Computed values

* Ge₂TeSe in Pm, no. 6: SCAN (remark: doubtful: it includes the strain energy of another functional's geometry) alloy formation enthalpy from the R3m parent compounds GeTe and GeSe 15.04 meV per atom